[r²SCAN] hexagonal AlPdNiZr (P63mc, no. 186): absorption of a small sphere in water (400 to 700 nm) = 12 μm²/μm³, absorption of a small sphere in water (700 to 1350 nm) = 8.2 μm²/μm³
[r²SCAN] Ca2Rh2Sn3 (C2/m): absorption of a small sphere in water (400 to 700 nm) = 17 μm²/μm³, absorption of a small sphere in water (700 to 1350 nm) = 7.7 μm²/μm³
[r²SCAN] cubic ZnPt4Y (F-43m, no. 216): absorption of a small sphere in water (400 to 700 nm) = 13 μm²/μm³, absorption of a small sphere in water (700 to 1350 nm) = 5.3 μm²/μm³
[r²SCAN] Mg2RhZn (Pm): absorption of a small sphere in water (400 to 700 nm) = 18 μm²/μm³, absorption of a small sphere in water (700 to 1350 nm) = 5.7 μm²/μm³
[r²SCAN] trigonal Sn4Ti8ON3 (P-3m1, no. 164): absorption of a small sphere in water (400 to 700 nm) = 18 μm²/μm³, absorption of a small sphere in water (700 to 1350 nm) = 5.7 μm²/μm³
[r²SCAN] Zr6C4As (Cmcm): absorption of a small sphere in water (400 to 700 nm) = 14 μm²/μm³, absorption of a small sphere in water (700 to 1350 nm) = 6.2 μm²/μm³
[r²SCAN] tetragonal Rh2YGe (I4/mmm, no. 139): absorption of a small sphere in water (400 to 700 nm) = 13 μm²/μm³, absorption of a small sphere in water (700 to 1350 nm) = 4.4 μm²/μm³
[r²SCAN] monoclinic Al3Zn3Sc2 (Pm, no. 6): absorption of a small sphere in water (400 to 700 nm) = 16 μm²/μm³, absorption of a small sphere in water (700 to 1350 nm) = 4.6 μm²/μm³